DFT results

transition-state theory on PBEsol with r²SCAN+rVV10's prefactor predicts that Ge/InAs(110) (single adatom, bare surface) (remark: the same calculation in r2SCAN+rVV10 missed its lab check on barriers) has a hopping rate per path in the easiest direction at 25 °C of 21 s⁻¹, a hopping rate per path in the easiest direction at 100 °C of 4200 s⁻¹, a hopping rate per path in the easiest direction at 250 °C of 1.8e+06 s⁻¹ and a hopping rate per path in the easiest direction at 400 °C of 5e+07 s⁻¹.

r²SCAN+rVV10 gives the etch step (*Ge)(*GeH)(*Si)Si(OH) + HCl(g) → (*Ge)(*Si)SiCl(OH) + *GeH2 (HCl breaking the Si-Ge dimer bond) on Si₀.₅Ge₀.₅(100) surface with OH on the Si atom and H on the Ge atom of every dimer, on alternating sides of the dimer row (Si site, nearest neighbors before the step: O 1.66 Å, Si 2.36 Å, Ge 2.40 Å, Ge 2.46 Å, bond broken: 2.46 Å, cell area: 1.22 nm²) (remark: one random arrangement of the alloy) a zero-point energy correction to the adsorption energy prior to reaction of 0.06 eV and a zero-point energy correction to the reaction energy relative to the separated reactants of 0.07 eV.

r²SCAN+rVV10 gives the reaction Cu(CF3COO)* + Cl* + CF3COOH(g) → Cu(CF3COO)2* + HCl(g) at a top Cu atom (originally bonded to 4 Cl) on CuCl₂(001) (simulation cell with a 1.67 nm² cross-section parallel to the surface) (remark: not checked against measurements; a lower magnetic state may exist) a ΔE_rxn for the ligand-uptake step of 0.42 eV.

r²SCAN predicts that an In atom (bonded to 6 O at 2.09 to 2.38 Å) in amorphous ternary oxide containing indium and gallium in a mole ratio of 2 to 1 (melt-quench model no. 8, without defects) (remark: such values missed their lab check, which had only other elements; a learned potential made the glass) has a C_Q(¹¹⁵In) of -205 MHz and an asymmetry parameter of the nuclear quadrupole interaction of 0.45.